First-principles data

- Bi$_{7}$SbTe$_{12}$ (space group R3m, rhombohedral): PBE+D3(BJ) (remark: doubtful: the gap is so narrow that the bands may be inverted) hole effective mass (harmonic mean over directions) 0.056 m_0
- 2H-SSeW (space group P6$_{3}$mc, hexagonal), sheet, 1 layer thick: rev-vdW-DF2 (remark: doubtful: it includes the strain energy of another functional's geometry) E$_{f}$ -0.7 eV per atom
- Si3Ge (space group Imm2): GFN1-xTB (tight binding) theoretical energy gap between occupied and unoccupied states 0.192 eV
- full-Heusler Co$_{2}$FeIn: GGA-PBE (remark: doubtful) density of states within about 0.2 eV of the Fermi energy 0.315 states/eV per atom, spin polarization near E$_{F}$ 30.00 %
- CsKSe (space group F$\bar{4}$3m, cubic): AM05 (remark: doubtful) hole effective mass (harmonic mean over directions) 2.148 m_0
- PbSiSn$_{2}$ (space group R3m, rhombohedral): GGA-PBEsol theoretical band-gap energy 0.0 eV
- cubic BAs (space group F-43m), (110) surface, 8.5 Å film: RPBE E$_{surf}$ 1.3 J m⁻²
- 2H-SiC (space group P63mc), (10-10) surface, 10.7 Å film, hydrogen-capped: GGA-PBE electron affinity 2.2 eV
- BNi(001) (space group Cmcm, orthorhombic), slab thickness = 7.4 Å: PET-OMat-S (machine-learned potential) E$_{surf}$ 2.4 J m⁻²
- S$_{3}$SeWZr, sheet: r²SCAN (remark: doubtful) work function 5.9 eV
- Fe9CoPt2 (space group P2/m), neutral Pt vacancy, 24-atom cell: r²SCAN largest atomic shift in the host crystal 0.167 Å
- wurtzite BrLi, Na on the Li site, 1 out of 18: GGA-PBEsol ΔE$_{sub}$ 0.2 eV